Relaxed structures from a DFT study of Ca on Ga's site next to Hf on Ga's site in Ga2O3 (C2/m)

They can include metastable forms and reference structures, such as a clean host or a free molecule. Learned potentials proposed many of the starting structures, and made any amorphous part.

A periodic cell (CaGa66HfO102), relaxed in HSEsol:
170
Lattice="-3.3306 -4.5281 -11.1936 -1.3762 -12.0749 5.5968 -10.7897 6.0374 -5.5968" pbc="T T T"
Ga -13.414 1.509 -15.139
O -12.952 -4.535 -13.394
O -12.96 -1.512 -13.387
O -12.953 1.52 -13.378
Ga -10.116 -3.029 -12.853
Ga -10.107 -0.013 -12.846
O -9.116 -4.53 -12.556
O -9.13 -1.528 -12.555
Ga -13.312 -6.037 -12.236
Ga -13.316 -3.023 -12.247
Ga -13.294 0.002 -12.238
O -11.426 -6.043 -11.564
O -11.446 -3.019 -11.566
O -11.442 -0.004 -11.555
O -5.344 -4.526 -11.543
O -13.474 -7.555 -10.856
O -7.377 -6.034 -10.882
O -13.488 -4.525 -10.863
O -13.487 -1.509 -10.854
O -7.386 -3.034 -10.849
Ga -11.621 -10.59 -10.17
Ga -11.606 -7.565 -10.168
Ga -11.627 -4.511 -10.198
Ga -5.493 -3.016 -10.161
Ga -11.625 -1.489 -10.177
Ga -5.514 -6.036 -10.14
Ga -11.618 1.517 -10.15
O -9.737 -4.5 -9.854
O -9.735 -1.481 -9.853
O -9.705 -7.579 -9.788
O -3.617 -6.031 -9.829
O -9.734 1.505 -9.825
Ga -8.753 -6.031 -9.678
Ga -8.721 -9.127 -9.587
Ga -8.746 -2.981 -9.621
Ga -8.725 0.014 -9.559
O -12.005 -9.089 -9.052
O -12.021 -6.018 -9.087
O -11.974 -12.09 -9.003
O -5.86 -7.538 -8.982
O -5.828 -4.511 -9.007
O -11.987 -2.999 -9.041
O -5.854 -1.516 -9.008
O -11.978 0.007 -9.011
O -11.953 3.03 -8.998
O -8.164 -5.864 -7.98
O -8.121 -9.351 -7.918
O -8.265 -12.15 -7.782
O -8.279 -2.884 -7.848
O -8.268 0.046 -7.795
Ga -5.413 -10.574 -7.25
Ga -11.58 -9.092 -7.281
Ga -11.69 -6.04 -7.312
Ga -5.334 -4.516 -7.257
Ga -11.584 -2.969 -7.279
Ga -5.408 -1.5 -7.25
Ga -11.503 0.017 -7.255
Ga -5.399 -13.585 -7.24
Ga -5.366 -7.548 -7.216
Ga -11.492 3.026 -7.239
O -4.41 -12.08 -6.972
O -10.521 -10.564 -6.979
O -4.406 -9.076 -6.975
O -10.751 -7.527 -7.046
O -4.383 -6.03 -6.969
O -10.644 -4.531 -7.023
O -4.395 -2.989 -6.96
O -10.524 -1.506 -6.98
O -10.51 1.515 -6.962
O -10.5 4.529 -6.962
Ca -8.635 -7.637 -6.72
Hf -8.644 -4.497 -6.679
Ga -8.602 -13.618 -6.628
Ga -8.598 -10.636 -6.632
Ga -2.517 -3.01 -6.621
Ga -8.627 -1.412 -6.627
Ga -8.615 1.542 -6.634
O -6.657 -4.481 -5.954
O -6.739 -1.495 -5.962
O -6.717 -13.607 -5.944
O -6.699 -10.619 -5.933
O -12.843 -9.079 -5.927
O -12.869 -6.008 -5.911
O -6.736 1.511 -5.948
O -6.572 -7.538 -5.836
O -8.768 -12.126 -5.24
O -8.738 -9.253 -5.161
O -2.693 -4.528 -5.245
O -8.773 -2.927 -5.216
O -2.685 -1.502 -5.235
O -8.781 0.023 -5.246
O -8.776 3.019 -5.243
O -8.746 -5.909 -5.148
Ga -6.873 -12.084 -4.557
Ga -12.966 -7.547 -4.554
Ga -6.894 0.012 -4.566
Ga -6.907 3.017 -4.557
Ga -6.881 -9.079 -4.543
Ga -6.855 -6.071 -4.514
Ga -6.858 -2.993 -4.542
O -11.054 -7.553 -4.26
O -11.08 -4.513 -4.259
O -11.086 -1.501 -4.253
O -4.975 -15.09 -4.228
O -4.973 -12.093 -4.218
O -4.981 -9.077 -4.194
O -4.972 -6.033 -4.193
O -4.978 -3.006 -4.228
O -5.004 0.001 -4.229
O -11.085 1.52 -4.242
Ga -3.981 -13.59 -3.934
Ga -3.996 -10.581 -3.935
Ga -10.09 -9.082 -3.946
Ga -4.007 -7.559 -3.946
Ga -10.114 -6.029 -3.92
Ga -4 -4.521 -3.943
Ga -10.115 -2.999 -3.928
Ga -4.002 -1.496 -3.948
Ga -10.114 0.009 -3.949
Ga -10.099 3.023 -3.949
O -7.198 -10.596 -3.388
O -7.261 -7.564 -3.38
O -7.193 -4.51 -3.416
O -7.228 -1.495 -3.416
O -7.254 1.504 -3.414
O -3.51 -13.571 -2.171
O -3.529 -10.572 -2.168
O -9.644 -9.045 -2.183
O -3.538 -7.555 -2.181
O -9.635 -6.03 -2.175
O -3.528 -4.522 -2.189
O -9.622 -3.018 -2.188
O -3.526 -1.512 -2.197
O -3.539 1.49 -2.192
Ga -6.774 -1.506 -1.66
Ga -6.777 -10.563 -1.633
Ga -6.78 -7.544 -1.629
Ga -6.765 -4.52 -1.648
O -5.785 -6.035 -1.374
O -11.868 -4.527 -1.371
O -5.797 -12.075 -1.341
O -5.797 -9.053 -1.342
O -5.783 -3.008 -1.347
Ga -3.877 -3.022 -1.051
Ga -3.877 -0.01 -1.055
Ga -3.926 -12.07 -1.007
Ga -3.915 -9.052 -1.023
Ga -9.986 -7.543 -1.039
Ga -3.889 -6.037 -1.045
Ga -9.978 -4.523 -1.033
O -8.12 -7.558 -0.356
O -2.028 -6.034 -0.361
O -8.1 -4.525 -0.369
O -2.049 -9.04 -0.343
O -2.018 -3.012 -0.34
O -10.153 -6.049 0.342
O -4.056 -4.524 0.33
O -4.082 -10.548 0.371
O -4.073 -7.537 0.365
Ga -2.196 -7.543 1.036
Ga -2.203 -10.56 1.054
Ga -2.196 -4.522 1.052
O -6.411 -6.08 1.306
O -6.396 -9.061 1.368
Ga -5.407 -10.56 1.656
Ga -5.401 -7.558 1.659
O -2.516 -12.077 2.197
O -2.53 -9.054 2.192
O -2.487 -6.047 2.173
Ga -2.066 -12.073 3.959
